compound & case & theory & remark & shortest bond length of Y at its most favourable position at the domain wall [Å] & QTAIM (Bader) net charge of Y at its lowest-energy position at the domain wall [e] & min. Y bond length (preferred domain) [Å] & q_Bader(Y) in the preferred domain [e] \\
\hline
yttrium replacing hafnium paired with a vacancy of oxygen at the 180-degree domain wall on (100) in polar orthorhombic (Pca21) HfO₂ & with the tetragonal pattern reversed and the polar layers in register, charge +1, defect at (0, 0, 0) and (0.25, -0.25, 0.25) of the non-polar parent's cell, 3-fold O site, one defect per 51 Å² of wall & r²SCAN+rVV10 & the defect changes its form as the wall passes & 2.14 & 2.23 & 2.10 & 2.22 \\